DFT (PBEsol) run on HfZrMo4 in F-43m finished: volume = 18 Å³/atom
PET-OMat-S (machine-learned potential) run on ordered Ta2.5Nb0.5Si2 in P4/m finished: bulk modulus = 200 GPa
PET-OMAD-S (machine-learned potential) run on ordered PdAl1.75In0.25 in P-43m finished: volume = 18 Å³/atom
TM run on SnHf2SiO8 in Cmmm, on the lattice of SnGe2SiO8 finished: calculated smallest direct gap = 2.558 eV